compound & symmetry & case & method & remark & result \\
\hline
rhombohedral MoS₂ & - & substitutional Pb impurity at the Mo site (PbMo) & r2SCAN+rVV10 & the spin is unsure & number of unpaired electrons per defect of charge -1 1; number of unpaired electrons per defect of charge -2 0.0; Pb local moment for q = -1 (PAW sphere) 0.02 Bohr magnetons \\
GaAl₃P₄ & P-43m, no. 215 & substitutional Cl impurity at the P site (ClP), an ordered alloy & r²SCAN & - & number of unpaired electrons per defect of charge +2 0.0; number of unpaired electrons per defect of charge +1 1; number of unpaired electrons per defect of charge 0 0.0; Cl local moment for q = +1 (PAW sphere) 0.01 Bohr magnetons \\
zinc-blende CdS & - & substitutional Pt impurity at the Cd site (PtCd) & r²SCAN & the spin is unsure & number of unpaired electrons per defect of charge 0 2; number of unpaired electrons per defect of charge -1 1; Pt local moment for q = 0 (PAW sphere) 0.99 Bohr magnetons; Pt local moment for q = -1 (PAW sphere) 0.53 Bohr magnetons \\
zinc-blende ZnS & - & substitutional As impurity at the Zn site (AsZn) & r²SCAN & - & number of unpaired electrons per defect of charge +3 0.0; number of unpaired electrons per defect of charge +2 1; number of unpaired electrons per defect of charge +1 0.0; number of unpaired electrons per defect of charge 0 1; number of unpaired electrons per defect of charge -1 0.0; As local moment for q = +2 (PAW sphere) 0.10 Bohr magnetons \\
InAl3P4 & P-43m & Mn on Al's site, an ordered alloy & r²SCAN & - & number of unpaired electrons per defect of charge +1 3; number of unpaired electrons per defect of charge 0 4; number of unpaired electrons per defect of charge -1 5; Mn local moment for q = +1 (PAW sphere) 3.45 Bohr magnetons; Mn local moment for q = 0 (PAW sphere) 3.82 Bohr magnetons; Mn local moment for q = -1 (PAW sphere) 4.21 Bohr magnetons \\
PbZrO₃ & Pbam, no. 55 & substitutional N impurity at the O site (NO), on the 4f site with 2 Zr neighbours at a mean 2.05 Å & r²SCAN & - & number of unpaired electrons per defect of charge +5 0.0; number of unpaired electrons per defect of charge +2 1; number of unpaired electrons per defect of charge +1 0.0; number of unpaired electrons per defect of charge -1 0.0 \\
MgZnSe2 & P-4m2 & In on Zn's site, an ordered alloy & r2SCAN+rVV10 & - & number of unpaired electrons per defect of charge +1 0.0; number of unpaired electrons per defect of charge 0 1 \\
B1 PbSe & - & substitutional Sn impurity at the Se site (SnSe) & r2SCAN+rVV10 & the spin is unsure & number of unpaired electrons per defect of charge +4 0.0; number of unpaired electrons per defect of charge 0 2; Sn local moment for q = 0 (PAW sphere) 0.42 Bohr magnetons \\